First-principles data

HfBaAsPO<sub>8</sub> (space group #8), biaxial ε<sub>∥</sub> = +2.4%, (100) plane by PET-OMat-S (machine-learned potential) → cell volume per atom 17 Å^3/atom